Calculated properties

bare anatase TiO2(001) surface, etch step *TiCl + HCl(g) → *TiCl-Cl + H (on 1 O) (HCl splitting its H-Cl bond; once the site has reacted with 1 HCl), 1.28 nm² cell by r2SCAN+rVV10 (remark: the saddle covers only a later part of the step; the surface is metastable, as it has a lower form) -> ZPE correction to Ea (from the adsorbed state) -0.01 eV, ZPVE correction to the saddle-point energy relative to isolated reactants 0.00 eV
oxygen vacancy in amorphous Al–Sn–Zn–O (Al:Sn:Zn = 1:2:4), mean over sites by HISS (remark: a learned potential made the glass; not checked against measurements; in r2SCAN it would probably ionise first at most sites; a larger cell would probably lower r2SCAN's barrier at some sites) -> lowest single-hop vacancy migration barrier, charge 0 1.81 eV
hydroxylated monoclinic HfO2 (001) facet with 7.6 μ-OH groups per nm², C atom (in C9H21O3Ti; bonded to 3 H and C; one of 6 alike) of the adsorbed product of the step O-H* + Ti(OiPr)4 → O-Ti(OiPr)3* + iPrOH, coverage 0.95 per nm² by HSE06 ΔSCF on r2SCAN+rVV10 geometries (remark: not checked against measurements; the product may have lower forms) -> core-level C 1s binding-energy shift (relative to C bonded to 3 H and C in gaseous Ti(OiPr)4) -0.35 eV
CH3 adsorbate on NiAl(100), Al-terminated by r2SCAN+rVV10//rev-vdW-DF2 (remark: the same calculation in rev-vdW-DF2 missed its lab check) -> ΔE_ads (negative for stable adsorption) -2.61 eV, formation energy ΔEf with respect to gaseous CH4 and H2 -0.27 eV